Computed values

- ordered Mg₀.₅Zn₀.₅Te (#115), Cd-on-Zn substitution (CdZn), substituted fraction x = 1/8: DFT-PBE (remark: doubtful: it includes the strain energy of another functional's geometry) energy of substitution -0.03 eV
- 4H-SiC (#186), P-on-C substitution (PC) (site 2 of 2), -1% (0001) epitaxial strain, dopant fraction 1/16: DFT-PBE energy of substitution 3.24 eV